| Compound | Symmetry | Case | Method | Remark | Result |
|---|---|---|---|---|---|
| AlN(0001), with NH2 on three in four of the top Al atoms and NH3 on the rest | - | reaction N-H* + HfCp(NMe2)3 → N-Hf(NMe2)3* + CpH (HfCp(NMe2)3 = (cyclopentadienyl)tris(dimethylamido)hafnium), 1.00 nm² cell | rev-vdW-DF2//r²SCAN+rVV10 | r2SCAN+rVV10 missed its lab check on barriers; a lower path may exist; the polar slab has an unscreened field | activation energy from the adsorbed state 3.16 eV; ΔETS (vs. separated reactants) 2.49 eV |
| Cs–W pair (neutral atoms, isolated) | - | lowest electronic state found, head-on collision, by centre-of-mass energy | scalar-relativistic r²SCAN | not checked against measurements; lacks spin-orbit coupling, which matters here | minimum internuclear distance at a collision energy of 1 eV 2.330 angstrom; minimum internuclear distance at a collision energy of 3 eV 2.132 angstrom; minimum internuclear distance at a collision energy of 10 eV 1.859 angstrom; minimum internuclear distance at a collision energy of 30 eV 1.586 angstrom; minimum internuclear distance at a collision energy of 100 eV 1.284 angstrom |
| the reaction SiH2Cl2* → SiH2Cl* + Cl* on Si-terminated TaSi2(10-12) | - | - | rev-vdW-DF2 | not checked against measurements | reaction energy relative to isolated adsorbed species, without coadsorbate interactions -0.64 eV |
| Ni5P2 | P63cm | - | optB88-vdW//rev-vdW-DF2 | not checked against measurements; has imaginary modes | enthalpy of formation (from solid Ni and black phosphorus) -0.4 eV atom⁻¹ |
| Si(100)-(2×1), with one H on each dimer atom | - | reaction Si-H* + Hf(NEtMe)4 → Si-NEtMe* + HfH(NEtMe)3 (ligand's swap with surface hydrogen), 1.18 nm² cell | RPBE//r²SCAN+rVV10 | not checked against measurements | overall kinetic barrier for reaction and desorption (largest cumulative climb between any state and a later one) 2.15 eV |
| iridium adatom on rhodium (110) | - | - | RPBE | the same calculation in r2SCAN+rVV10 missed its lab check on barriers; functionals disagree on its spin | Ed (hopping, easiest direction) 0.655 eV; hopping diffusion barrier E_hop along the next-easiest direction after the easiest 1.547 eV; activation barrier for atomic exchange between the adatom and the surface layer 0.697 eV |
| hydroxylated α-Al2O3(0001) surface (15.3 bridging OH nm⁻²) | - | reaction O-AlMe(OiPr)* → O-AlMe(OH)* + MeCH=CH2 (alkene elimination; following O-H* + AlMe2(OiPr) → O-AlMe(OiPr)* + CH4; the grafted Al is bonded to one O and one OH of the surface), 1.37 nm² cell | r²SCAN+rVV10 | not checked against measurements | ΔE to the non-interacting products (reaction energy) 0.89 eV; surface reaction energy excluding product desorption 0.46 eV; E_des (product) 0.44 eV |
| fourth transition state in the aqueous cleavage of the Si-O bond of SiF3-OSi(OSiH3)3 (a cluster model of SiO2) by F⁻ | - | 3 further explicit waters, etchant at 1 mol/L, associative path; at this point: Si-O breaks | B3LYP-D4/C-PCM | - | Si–O(leaving group) distance 2.831 angstrom; magnitude of the unstable-mode frequency 52 cm⁻¹ |
| CO on tetragonal WSi2(112) with Si termination | - | - | optB88-vdW//rev-vdW-DF2 | the same calculation in rev-vdW-DF2 missed its lab check on binding energies | Gibbs adsorption energy within the harmonic approximation at 200 °C and 10 Pa 0.35 eV; Gibbs adsorption energy within the harmonic approximation at 300 °C and 10 Pa 0.59 eV; Gibbs adsorption energy within the harmonic approximation at 400 °C and 10 Pa 0.82 eV |
| a free-standing (111) film of 5 cation layers cut from cubic P-43m ZrO2 | - | at +3% biaxial strain, bare, held to its symmetry | LDA on r²SCAN+rVV10 geometries | not checked against measurements; keeps its phase only while its symmetry is held | surface energy (mean of both faces, relative to the equally strained crystal) 1.6 J/m²; energy relative to the unstrained bulk monoclinic (P21/c) phase 618.1 meV per cation; vacuum level difference between the polar faces (positive minus negative) 0.09 eV |
| a-Si3N4 with 4.3 NH2/nm² and 4.3 NH/nm² | - | reaction N-H* + AlCl3 → N-AlCl2* + HCl, 1.16 nm² cell | ωB97M-V//r²SCAN+rVV10 | not checked against measurements; its edge-sharing tetrahedra may be unusually reactive; one patch of a glass that a learned potential made; the slab has a lower form | energy of the separated products relative to the separated reactants -1.04 eV |
| H–Li pair (neutral atoms, isolated) | - | lowest electronic state found, relative to the separate atoms | scalar-relativistic r²SCAN | not checked against measurements | interaction energy ΔE_int at 0.6 Å 11.80 eV; interaction energy ΔE_int at 0.7 Å 7.161 eV; interaction energy ΔE_int at 0.8 Å 3.945 eV; interaction energy ΔE_int at 0.9 Å 1.714 eV; interaction energy ΔE_int at 1 Å 0.179 eV; interaction energy ΔE_int at 1.1 Å -0.861 eV |
| the reaction MoH2* → MoH* + H* on Mo(321) | - | - | optB88-vdW//rev-vdW-DF2 | this method puts whole depositions too far uphill | reaction energy relative to isolated adsorbed species, without coadsorbate interactions -0.15 eV |
| TS3 (Ge(OH)3-OGe(OH)3 + H2SO4, Ge–O cleavage path, GeO2 cluster model, aq.) | - | 3 further explicit waters, etchant at 1 mol/L, its parts already together, associative path; at this point: H transfer | ωB97M-V/SMD//B3LYP-D4 | - | WBI(Ge–O_leaving) 0.42; partial charge on the central Ge from IAO population analysis 1.75 e; q_IAO(leaving O) -0.80 e |
| reaction ScCp2Cl* + H* → ScCpCl* + CpH* on Al/Sc-terminated Al3Sc(111) | - | - | harmonic transition-state theory on rev-vdW-DF2 | this method missed its lab check on barriers; DFT didn't follow the whole path; an earlier saddle may be higher | base-10 logarithm of the per-site forward rate constant in s⁻¹ at 200 °C and unit coverages 6.4; base-10 logarithm of the per-site forward rate constant in s⁻¹ at 300 °C and unit coverages 7.4; base-10 logarithm of the per-site forward rate constant in s⁻¹ at 400 °C and unit coverages 8.2; log10(k_rev/s⁻¹) at 300 °C, per site at unit coverages 9.0 |
| Sr–W pair (neutral atoms, isolated) | - | lowest electronic state found, classical scattering by the repulsive part of the potential, by centre-of-mass energy | scalar-relativistic PBE0 | not checked against measurements | σMT(E = 100 eV) 5.03 Å²; σMT(E = 300 eV) 3.25 Å²; σMT(E = 1000 eV) 1.85 Å²; σMT(E = 3000 eV) 1.02 Å² |